PBEsol predicts that RP Ba5Ti4O13 (stress-free, space group Fmm2, the ideal Ruddlesden-Popper cell's axes a ≤ b) (remark: not checked against measurements) has a mean octahedron–anion–octahedron bond angle of 174.0 degrees and a max(abs(α − 90°), abs(β − 90°), abs(γ − 90°)) of 0.1 degrees.